DFT results

When the gas-phase reaction Hf(SiMe3)Cl3 → HfCl3 + SiMe3 is calculated with CCSD(T)//PBE0-D3(BJ) (remark: not checked against measurements), the ΔH_diss(298 K) of the bond is 257.9 kJ/mol.